Calculated properties

binary-encounter-Bethe (BEB) theory on Hartree-Fock orbitals with an ωB97M-V threshold gives gaseous In(OMe) (name: methoxoindium) (remark: not checked against measurements) a total ionization cross section at an incident electron energy of 10 eV of 0.256 Å², a total ionization cross section at an incident electron energy of 12 eV of 0.836 Å², a total ionization cross section at an incident electron energy of 15 eV of 1.84 Å², a total ionization cross section at an incident electron energy of 20 eV of 3.59 Å², a total ionization cross section at an incident electron energy of 30 eV of 5.97 Å² and a total ionization cross section at an incident electron energy of 50 eV of 8.18 Å².